First-principles data

## bare NiSi(010), in the setting Pnma, whose b is the shortest axis, surface Ni atom (bonded to 4 Si, and to O of the adsorbate; 0.2 Å above the adsorbate-free surface's top heavy atom) beside intact adsorbed Ti(OiPr)4, coverage 0.44 per nm²
r2SCAN ΔSCF on r2SCAN+rVV10 geometries results
remark: its lab check passed, but had no case like this; the thin slab distorts; the surface is metastable, as it has a lower form; partly dissociated, with a bond stretched by over 18%
nickel 2p3/2 core-electron binding energy shift (ΔCEBE) from the same level in the substrate: -0.75 eV
initial-state Ni 2p3/2 chemical shift referenced to the substrate signal: -0.70 eV
screening component of the substrate-referenced nickel 2p3/2 binding-energy shift: -0.05 eV